First-principles data

crystal	functional	Ti-N bond length in the transition state (breaking bond) [Å]	magnitude of the TS imaginary frequency with the slab atoms held fixed [cm⁻¹]	net adsorbate charge at the transition state from Bader analysis [e]	ZPE correction to the forward barrier [eV]
the reaction Ti(N(CH3)2)2(NH2)Cl* → Ti(N(CH3)2)2Cl* + NH2* on N/Ti-terminated TiN(100)	rev-vdW-DF2	3.36	135	-0.80	-0.06